Sr2Cu2HgO2Se2 (I4/mmm, no. 139) by HISS → lowest Γ-point phonon frequency excluding acoustic modes (imaginary reported as negative) -105.8 cm-1
TeOF2 (Pca21) by rVV10 → lowest Γ-point phonon frequency excluding acoustic modes (imaginary reported as negative) 40.41 cm-1
Al6PAs5 (C222, no. 21), (001)-plane biaxial strain: +1.5% by HSE06 → calculated minimum direct band gap 1.956 eV
Al5N3O3 (Pmm2, no. 25) by SOGGA (remark: doubtful) → hole effective mass m_h* harmonically averaged over directions 2.320 m₀